DFT results

Calculations on an O atom (bonded to 3 In and 1 Zn; 3.44 Å from the defect) at an O vacancy (charge 0; the missing O was bonded to 4 In; nearest metals In at 1.4 Å, In at 2.0 Å, In at 2.4 Å, In at 2.8 Å and Zn at 3.7 Å) in amorphous InZnO_x (In/Zn = 2/1) with LAK on r²SCAN geometries (remark: such values missed their lab check; a learned potential made the glass) yield a quadrupole coupling C_Q of ¹⁷O of -1.59 MHz.

Calculations on an O atom (bonded to 1 In and 2 Ga; 2.52 Å from the defect) at an O vacancy holding one H (charge -1; as H on metal; the missing O was bonded to 1 In and 3 Ga; nearest metals Ga at 1.4 Å, Ga at 2.0 Å, Ga at 2.3 Å, In at 3.1 Å and Ga at 3.3 Å) in amorphous InGaO_x (In/Ga = 1/2) with LAK on r²SCAN geometries (remark: such values missed their lab check; a learned potential made the glass; metals trap two of the electrons, and in HSE06 such forms are almost never as stable as charge +1) yield a quadrupole coupling C_Q of ¹⁷O of 4.65 MHz.